Simulation summary

C12H16CaN12O16Rb2 (C2/m) by r2SCAN+rVV10 => electric field gradient (EFG) V_zz at rubidium nuclei -0.49 ×10²¹ V/m², electric field gradient asymmetry η at the rubidium nucleus 0.59, Rb NQCC (absolute value) 1.59 MHz, highest pure quadrupole resonance frequency of rubidium 0.841 MHz, electric field gradient (EFG) V_zz at calcium nuclei 1.98 ×10²¹ V/m², electric field gradient asymmetry η at the calcium nucleus 0.68
Sc8Si3AsTe4 (R-3m) by r2SCAN => product of resistivity and electron mean free path along the least favourable axis 43.8 ×10⁻¹⁶ Ω m²
NaAg5Cl12 (P-1) by HSE06 => calculated energy band gap 0.65 eV
Cs2RbInP2 (Ibam) by r2SCAN+rVV10 => average volume per atom 35.2 Å³/atom
LaScW2C3 (Cm) by r2SCAN => real dielectric function ε_1(633 nm) -0.13, dielectric loss factor ε″ at 633 nm wavelength 14
ScMg2Au (P4mm) by r2SCAN => mean net atomic charge of Sc from Bader analysis 1.37 e, mean net atomic charge of Mg from Bader analysis 0.51 e, mean net atomic charge of Au from Bader analysis -2.40 e
CoTiV4O12 (C2) by r2SCAN+U => magnetic ordering (Curie) temperature 13 K, mean-field critical temperature 19 K, asymptotic Curie temperature -5.8 K, magnon bandwidth 15 meV, spin-wave stiffness 86 meV Å², exchange stiffness constant 0.14 pJ/m
Fe3Co (R-3m) by r2SCAN => relative change in magnetic moment per unit volumetric strain, (dM/M)/(dV/V) 0.49, inverse volume compressibility 190 GPa
BaSrAs4 (Pm) by r2SCAN+rVV10 => number of electrons in occupied 5p states per Ba atom 6.0, DOS-weighted average of E − E_F over occupied Ba 5p states -13.69 eV, number of electrons in occupied 4s states per As atom 1.8, DOS-weighted average of E − E_F over occupied As 4s states -10.84 eV, number of electrons in occupied 4p states per As atom 3.8, DOS-weighted average of E − E_F over occupied As 4p states -3.01 eV
YCdInCl6 (P-31c) by r2SCAN+rVV10 => m_n* parallel to the (001) plane 0.64 m_e, electron effective mass along c 1.3 m_e
ThCd2Sn (P4/mmm) by r2SCAN => electric field gradient (EFG) V_zz at tin nuclei 28.3 ×10²¹ V/m², electric field gradient asymmetry η at the tin nucleus 0.00
Zr6Cu5Ga (Immm) by r2SCAN => mean net atomic charge of Zr from Bader analysis 1.25 e, mean net atomic charge of Cu from Bader analysis -1.23 e, mean net atomic charge of Ga from Bader analysis -1.34 e
KFeIrP2 (I-4m2) by r2SCAN => D(E_F) with spin-orbit interaction 0.06 per eV per atom, cohesive energy with SOC 4.33 eV/atom
ScNi2As2 (P4/nmm) by r2SCAN => imaginary dielectric function ε_2 (interband only) at 0.5 eV 51, imaginary dielectric function ε_2 (interband only) at 0.75 eV 37, imaginary dielectric function ε_2 (interband only) at 1 eV 27, imaginary dielectric function ε_2 (interband only) at 1.25 eV 33, imaginary dielectric function ε_2 (interband only) at 1.5 eV 29, imaginary dielectric function ε_2 (interband only) at 2 eV 21
AgCu4(AsO4)3 (C2/c) by r2SCAN => G-modulus 36.6 GPa, Young's modulus (Y) 96.8 GPa, lateral contraction ratio ν 0.32, volumetric mass density 5.33 g/cm^3, inverse volume compressibility 74.1 GPa, universal elastic anisotropy index 2.3
MnPtS4 (C2/m) by r2SCAN+rVV10 => CBM effective mass 0.92 m_e